GdGa3O6 in C2/m by MS1 -> volume 12.6 Å³ per atom
YAgSn in P63mc by GGA-PBEsol -> volume 22.9 Å³ per atom
Ca-Ir-Zn compound Ca₃Ir₂Zn₃ in No. 63 by GGA-PBEsol -> volume 20.5 Å³ per atom
Pd₄Pt₄Si₃Ge in No. 107 by r2SCAN meta-GGA -> volume 15.3 Å³ per atom
La₂YScO₆ (lanthanum yttrium scandium oxide) in No. 14 by SevenNet-0 (machine-learned potential) -> volume 14.6 Å³ per atom
Mg-Zn-Ga compound Mg₃Zn₃Ga₂ in No. 63 by PET-OMAD-S (machine-learned potential) -> volume 17.8 Å³ per atom
W-Mo compound W₄Mo in No. 87 by PET-OMAD-S (machine-learned potential) -> volume 15.6 Å³ per atom
Sc-Rh-Au compound ScRhAu₂ in No. 139 by GGA-PBEsol -> volume 16.3 Å³ per atom